Computed values

DFT-PBEsol run on triphylite (LiFePO4) finished: largest Li–ligand distance in the first coordination shell = 2.201 Å
DFT (r2SCAN) run on Fe3CoB2 in Fmm2, orthorhombic, +1.6% equibiaxial strain in (010) finished: magnetic moment = 1.32 Bohr magnetons per atom
DFT-PBE run on Hf3ZrC4 in R-3m, rhombohedral, -0.75% strain applied along the [0001] axis finished: volume = 12.7 Å^3/atom
DFT-PBEsol run on NiAs-type CrAs (remark: doubtful) finished: average Fermi velocity = 3.642 10⁵ m/s
MACE-MPA-0 (machine-learned potential) run on SnSi2O6 in C222, -1.2% uniaxial strain along [010] finished: strain energy per atom = 0.402 meV atom⁻¹, longitudinal stress in uniaxial tension (+) or compression (−) = -0.642 GPa
PBE+U run on rutile NiF2, biaxially strained by +2.4% in the (001) plane, cell otherwise fixed finished: max. atomic spin moment m_s = 1.872 μ_B, strain energy per atom = 7.242 meV atom⁻¹, average of the two in-plane principal stresses (tension taken as positive) = 4.657 GPa [expt.: unstrained NiF2 (rutile, P42/mnm): ordered moment 2 μB (for Ni)]
PET-OMAD-S (machine-learned potential) run on InAl2SbAs2 in Imm2, orthorhombic (remark: without LO-TO splitting) finished: ω_max(Γ) = 345 cm-1
DFT (r2SCAN) run on Ga2Al3Sb5 in R3m, rhombohedral finished: enthalpy of formation = -0.24 eV atom⁻¹